## 4H-SiC, Al_Si, 4H polytype, charge 0, spin 1/2, on the hexagonal site of Si, about C1 symmetry, nucleus: C with 4 Si at 1.88 to 1.90 Å, 3.01 Å from the atom with the most spin
DD-PBE0 on HSE06 geometries results
remark: the cell is far too small for this state; sensitive to the k-mesh; rough, as it's sensitive to the k-mesh
isotropic ¹³C hyperfine coupling a: 3.37 MHz
axial ¹³C hyperfine coupling b (A∥ = a + 2b): 5.55 MHz